r²SCAN gives a configurationally random alloy of (Sc0.35In0.65)2Si2O7 in C2/m an atomic volume of 12 A^3/atom.

r²SCAN+rVV10 with HSE06 band edges gives a Br-site vacancy in NaLi2CuBr4 in I-42m (remark: further charges may be stable) an emission FWHM at room temperature for hole capture in charge state -1 of 0.56 eV.

r²SCAN predicts that the (10-14) face of Sr2YSbO6 in R-3 (top layer O, then O and Sr2YSbO2) has a theoretical band gap energy at the crystal face of 2.95 eV.

r²SCAN predicts that the (100) face of ScHfN2 in P4/mmm (top layer half a plane of HfN, then ScN) has a Δz of surface Hf (positive away from the slab center) of -0.24 Å and a Δz of surface N (positive away from the slab center) of -0.09 Å.

PBE0 predicts that F on O's site next to N on O's site in monoclinic HfO2 in P21/c (remark: F_O–N_O(+6) may not be converged; N_O(+5) may not be converged) has a binding energy (F_O⁺¹ + N_O⁺⁵ → (F_O-N_O)⁺⁶, positive if bound) of -0.94 eV.

r²SCAN+rVV10 gives PaCCl in C2/m an atomic volume of 20 A^3/atom.

r²SCAN predicts that Sr substituting for Hf neighboring Sc substituting for Hf in HfZrO4 in Pc (chemically ordered alloy) has a (0/−1) thermodynamic transition level above the valence band edge of 0.22 eV and a (−1/−3) thermodynamic transition level above the valence band edge of 0.77 eV.

r²SCAN gives α-PbO2-type MgF2 a Mg–F nearest-neighbor distance of 1.96 Å.

r²SCAN with HSE06 band edges gives Mg substituting for Al in Ca2Al2Hf2O9 in Pbcn a (0/−1) thermodynamic transition level above the valence band edge of 1.55 eV and a (0/−1) thermodynamic transition level below the conduction band edge of 5.30 eV.

HSE06 predicts that the (11-20) face of AgIrF6 in R-3 (top layer F, then F, from the bulk band edges) has a conduction band minimum below the vacuum level of 7.3 eV.

r²SCAN gives the (001) face of BaW2TeO9 in P21 (top layer O, then Te) an occupied surface-state energy relative to the VBM of 0.17 eV and a directionally averaged tensile surface stress of 0.6 N/m.

r²SCAN predicts that Ga4SnO8 in C2/m has a Ga–O nearest-neighbor distance of 1.83 Å and a Sn–O nearest-neighbor distance of 2.03 Å.

HSE06 predicts that the (100) surface of C6H4Cl2CuN2S in P21/m (ending in 2 Cl over C4N2H2S, from the bulk band edges) has a conduction band minimum below the vacuum level of 5.2 eV.

HSE06 gives a Zr-site vacancy neighboring Ta substituting for Zr in monoclinic ZrO2 (remark: v_Zr can rearrange into a lower defect) a binding energy (Fermi energy at mid-gap, positive if bound) of 1.04 eV and a binding energy (Fermi energy at the conduction band edge, positive if bound) of 0.40 eV.

r²SCAN with HSE06 band edges gives an O-site vacancy in PdTiO4 in I41md (at (0, 0.3, 0.5) on the 8b Wyckoff position) (remark: further charges may be stable) a zero-phonon line energy E_ZPL for capture of a hole by the defect with charge 0 of 1.41 eV, a dFC (hole capture, initial charge state 0) of 0.50 eV, an avg. phonon energy (h⁺ capture at q = 0) of 27 meV, a lower-bound estimate of the Huang–Rhys parameter S for hole trapping in charge state 0 of 18.5, a classical energy barrier for hole capture by multiphonon emission at charge 0 of 0.41 eV and a PL band maximum ħω_max for radiative capture of a VBM hole in charge state 0 of 0.91 eV.

r²SCAN+rVV10 gives a hole trapped by its own lattice distortion in HfI4 in C2/c a stabilisation energy of the self-trapped state of 0.23 eV, an energy level above the valence band maximum of 1.09 eV and a structural distortion energy ΔE_dist of 0.86 eV.

r²SCAN gives the (11-1) surface of two-layer pseudowollastonite (CaSiO3) in C2/c (ending in Ca over O, SiO, O and Ca, from the bulk band edges) an IP of 7.1 eV.

HSE06 predicts that the (130) face of K2NaInSb2 in Cmce (top layer K, then Sb, K, NaIn, Sb, K and Sb, from the bulk band edges) has an IP of 3.0 eV.

HSE06 predicts that the (100) surface of ramsdellite TiO2 in Pnma (ending in O over Ti, from the bulk band edges) has a conduction band minimum below the vacuum level of 4.8 eV. When TiO2 (rutile, P42/mnm) is measured, the electron affinity is 3.9 eV (approximate).

r²SCAN gives the (110) face of Co21Ge2B6 in Fm-3m (top layer 5 Co, then 2 B) a vacuum work function of 4.8 eV.

r²SCAN gives stannite-type Cu2MnSnSe4 a theoretical direct gap Eg^dir of 0.16 eV and a theoretical Eg (with SOC) of 0.14 eV. In the lab, Cu2MnSnSe4 (kesterite, I-4) shows a band gap of 0.88 eV (direct).

r²SCAN predicts that the (101) face of YRh2Ge2 in I4/mmm (top layer half a plane of Y, then Rh) has a specific surface energy of 1.7 J m⁻².

r²SCAN gives the (001) surface of Ca2SiO3(OH)2 in Pbca (ending in half a plane of O over H, O, Si, Ca, 2 O and H, from the bulk band edges) an IP of 6.8 eV.

HSE06 gives Li on Zn's site in Zn2SnSiN4 in Pmn21 (remark: further charges may be stable) a (0/−1) thermodynamic transition level above the valence band edge of 0.41 eV and a (0/−1) thermodynamic transition level below the conduction band edge of 2.15 eV.